Calculated properties

| Compound | Space group | System | Theory | Remark | Result | observed |
|---|---|---|---|---|---|---|
| InS | P63/mmc | sheet, 2 layers | PBE0@PBE | - | calculated band gap 2.82 eV | bulk InS (β, orthorhombic, Pnnm): band gap 2.07 eV (indirect) |
| Hf4TeS7 | - | sheet | PET-OMAD-S (machine-learned potential) | doubtful: the cell and its end members may not have kept one structure | energy of mixing from HfS2 and HfTe2 as such sheets 1.438 meV/atom | - |
| MoRuN2 | P63/mmc | - | PET-OMAD-S (machine-learned potential) | without LO-TO splitting | top optical phonon 585 cm⁻¹ | - |
| SrLaPd4As4 | No. 12 | (010) facet, 8.6 Å thick film | PET-OMat-S (machine-learned potential) | - | surface energy 0.73 J/m² | - |
| yttrium nickel borocarbide | No. 139 | Au(Ni), x_Au = 25% | DFT (PBEsol) | - | lattice constant a 3.561 Å; lattice constant c 10.66 Å; mean distance from the doped site to its 4 nearest neighbours 2.266 Å; change in volume per atom 6.740 % | - |
| marcasite-type iron diphosphide | No. 58 | (010) facet, 14.1 Å thick film | r2SCAN+rVV10 | doubtful: it includes the strain energy of another functional's geometry | surface energy 2.11 J/m² | - |
| PbSn3O4 | Amm2 | - | HSEsol | - | calculated smallest direct gap 2.316 eV | - |
| In4Se3S | No. 156 | - | PET-OMat-S+D3(BJ) (machine-learned potential) | - | bulk modulus 27 GPa | - |